Computed values

With DFT-r2SCAN, we obtain for Ti2MoCu in Fm-3m, no. 225 an enthalpy of formation of -0.11 eV/atom.

With r²SCAN+U, we obtain for Li4Cr3Ti3Nb2O16 in Cm, no. 8 an incompressibility of 149 GPa.